Task: estimate the PET-MAD-S 1.6 (machine-learned potential) result for trigonal ordered MoSe0.5Te1.5 (P-3m1) (P-3m1-type order, 5% pairs of dissimilar atoms) (remark: doubtful: it includes the strain energy of another functional's geometry).
Answer: total energy with respect to the P-3m1 configuration with 20% unlike-atom pairs 1.997 meV/atom

Task: estimate the PBE+D3(BJ) result for W2Se3Te (P-3m1) (P-3m1 order with 5% unlike pairs).
Answer: total energy with respect to the P-3m1 configuration with 20% unlike-atom pairs 0.090 meV/atom

Task: estimate the LDA result for trigonal ordered WS0.5Se1.5 (P3m1) (remark: doubtful: it includes the strain energy of another functional's geometry).
Answer: total energy with respect to the P-3m1 configuration with 20% unlike-atom pairs -0.813 meV/atom

Q: What does SevenNet-l3i5 (machine-learned potential) give for W2S3Se (P-6m2) (P-6m2 order with 20% unlike pairs) (remark: doubtful: it includes the strain energy of another functional's geometry)?
A: The total energy with respect to the P-3m1 configuration with 20% unlike-atom pairs is -0.751 meV/atom.